Simulation summary

Formula & System & Method & Remark & Threshold H ion energy for any lasting displacement damage [eV] & Threshold He ion energy for any lasting displacement damage [eV] & Threshold B ion energy for any lasting displacement damage [eV] & Threshold F ion energy for any lasting displacement damage [eV] & Threshold Ar ion energy for any lasting displacement damage [eV] & Threshold As ion energy for any lasting displacement damage [eV] \\
\hline
aluminum trifluoride (AlF$_{3}$) & knocked-on aluminum atom, α-AlF$_{3}$ structure, struck atom bonded to 6 F, 176-atom cell, T = 0 K, recoil along [-0.73 1 -0.27 0.68] (four-index hexagonal axes), 43° off the nearest bond vector, passing 0.8 Å from the F atom 3.6 Å ahead & r²SCAN molecular dynamics & not checked against measurements; from the kinematics of one head-on collision with a free atom & 205 & 63.1 & 34.8 & 29.3 & 29.5 & 36.5 \\
antimony tritelluride (Sb$_{2}$Te$_{3}$) & knocked-on tellurium atom, tetradymite, 140-atom cell, T = 0 K, lattice relaxed with r2SCAN+rVV10, knock-on atom with 3 Sb neighbours, launched along [0.09 0.91 -1 0.08], 16° from pointing straight at a bonded neighbour, 0.8 Å miss distance from the Sb atom 2.9 Å ahead & r²SCAN molecular dynamics & not checked against measurements; from the kinematics of one head-on collision with a free atom & 527 & 139 & 56.9 & 36.3 & 22.6 & 17.6 \\
Si2N2O & recoiling Si atom, sinoite structure, axes c < b < a, bonded to 3 N and 1 O, 200-atom cell at 0 K, kicked about 3° off the line of one of its bonds, towards that neighbour, 3° from pointing at a bonded neighbour, 97° from the c axis, on a line that passes 0.1 Å from the O atom 1.6 Å ahead & r²SCAN molecular dynamics & this method missed its lab check in oxides; from the kinematics of one head-on collision with a free atom & 232 & 71.2 & 38.7 & 32.3 & 32.1 & 39.2 \\
tungsten disulphide (WS$_{2}$) & knocked-on tungsten atom, 2H polytype, 6 S bonds, 150-atom cell, 0 K, lattice relaxed with r2SCAN+rVV10, recoil direction [-1 0.52 0.48 0.11], 36° from a bond, straight path passing 0.9 Å from the W atom 3.0 Å ahead & r²SCAN molecular dynamics & not checked against measurements; from the kinematics of one head-on collision with a free atom & 1580 & 410 & 163 & 101 & 58.3 & 41.6 \\